r²SCAN+D3(BJ) run on pyrite-type GeN2, +0.5% biaxial strain in the (001) plane finished: strain energy per atom = 0.834 meV atom⁻¹, mean in-plane stress (negative in compression) = 3.120 GPa
PET-OMat-S (machine-learned potential) run on CsRbHCl (R3m), +1.6% biaxial strain in the (0001) plane, other dimensions held finished: strain energy per atom = 1.281 meV atom⁻¹, mean in-plane stress (negative in compression) = 0.348 GPa
DFT-LDA run on AlGa3N4 (P3m1), -2.4% biaxial strain in the (0001) plane finished: strain energy per atom = 19.43 meV atom⁻¹, mean in-plane stress (negative in compression) = -12.05 GPa
DFT (r2SCAN) run on BeTe2Zn (R3m), -1.2% biaxial strain in the (0001) plane finished: strain energy per atom = 2.814 meV atom⁻¹, mean in-plane stress (negative in compression) = -1.493 GPa
DFT (r2SCAN) run on Ba3Lu4O9 (R3), +2.4% biaxial strain in the (10-10) plane (remark: doubtful: two programs disagree under PBEsol) finished: strain energy per atom = 12.82 meV atom⁻¹
rMS-RPBEl run on Ge3Si (R3m), +1% biaxial strain in the (0001) plane finished: strain energy per atom = 2.452 meV atom⁻¹, mean in-plane stress (negative in compression) = 1.790 GPa
DFT (PBEsol) run on C3Ge2Si5 (I-4m2), +0.8% biaxial strain in the (001) plane (remark: doubtful) finished: strain energy per atom = 0.862 meV atom⁻¹
r²SCAN+SOC run on Al3Ga2InSb6 (P3m1), +2% biaxial strain in the (11-20) plane finished: strain energy per atom = 8.184 meV atom⁻¹, mean in-plane stress (negative in compression) = 2.111 GPa
DFT (PBEsol) run on Al2GaN3 (P6_3mc), +0.5% biaxial strain in the (0001) plane finished: strain energy per atom = 0.701 meV atom⁻¹, mean in-plane stress (negative in compression) = 2.207 GPa
DFT (PBEsol) run on Zn4SSeTe2 (Cm), +3% uniaxial strain along [010], other dimensions held finished: strain energy per atom = 6.389 meV atom⁻¹, uniaxial stress σ (positive in tension) = 2.737 GPa
DFT (PBEsol) run on Mg3MoP4 (Pmn2_1), -1% uniaxial strain along [100] finished: strain energy per atom = 0.239 meV atom⁻¹, uniaxial stress σ (positive in tension) = -0.317 GPa
DFT (r2SCAN) run on Na2O4Pd3 (Immm), +2% uniaxial strain along [001], other dimensions held finished: strain energy per atom = 1.746 meV atom⁻¹, uniaxial stress σ (positive in tension) = 2.218 GPa
DFT (r2SCAN) run on Al2InP2Sb (Cm), +2.4% uniaxial strain along [100] finished: strain energy per atom = 5.305 meV atom⁻¹, uniaxial stress σ (positive in tension) = 2.860 GPa
SCAN+rVV10 run on 1T-HfSe2 (P-3m1), -1% uniaxial strain along [0001] finished: strain energy per atom = 0.409 meV atom⁻¹, uniaxial stress σ (positive in tension) = -0.399 GPa
DFT (r2SCAN) run on Cd3Mg2S4Se (R3m), +1.5% biaxial strain in the (10-10) plane finished: strain energy per atom = 2.840 meV atom⁻¹, mean in-plane stress (negative in compression) = 1.214 GPa
SevenNet-l3i5 (machine-learned potential) run on ClCsF6 (R-3), +1.6% biaxial strain in the (0001) plane, other dimensions held finished: strain energy per atom = 0.625 meV atom⁻¹, mean in-plane stress (negative in compression) = 0.319 GPa
DFT (r2SCAN) run on AgS4Sn2Y (P2/m), -2% uniaxial strain along [001] finished: strain energy per atom = 2.161 meV atom⁻¹, uniaxial stress σ (positive in tension) = -1.470 GPa
PET-OMat-S (machine-learned potential) run on AlLiMoOs (F-43m), +2.4% biaxial strain in the (001) plane finished: strain energy per atom = 12.34 meV atom⁻¹, mean in-plane stress (negative in compression) = 5.886 GPa
DFT (r2SCAN) run on AsB4PSb2 (I-42m), +3% biaxial strain in the (001) plane, other dimensions held finished: strain energy per atom = 24.28 meV atom⁻¹, mean in-plane stress (negative in compression) = 8.030 GPa
mBEEF run on chalcopyrite N2SiZn, +1% biaxial strain in the (110) plane finished: strain energy per atom = 2.968 meV atom⁻¹, mean in-plane stress (negative in compression) = 4.579 GPa
GFN1-xTB (tight binding) run on Pd (Fm-3m), +3.6% uniaxial strain along [110] finished: strain energy per atom = 0.238 meV atom⁻¹, uniaxial stress σ (positive in tension) = 1.165 GPa
DFT (PBEsol) run on Au (Fm-3m), -1.5% uniaxial strain along [001] (remark: doubtful: the k-mesh, or the interpolation on it, may be too coarse) finished: strain energy per atom = -0.509 meV atom⁻¹, uniaxial stress σ (positive in tension) = 0.019 GPa
DFT (PBEsol) run on open-framework Si (Si24), -0.8% uniaxial strain along [010] finished: strain energy per atom = 0.781 meV atom⁻¹, uniaxial stress σ (positive in tension) = -1.420 GPa
DFT (PBEsol) run on O3Pb2 (P2_1/c), +2% uniaxial strain along [100] finished: strain energy per atom = 2.075 meV atom⁻¹, uniaxial stress σ (positive in tension) = 2.136 GPa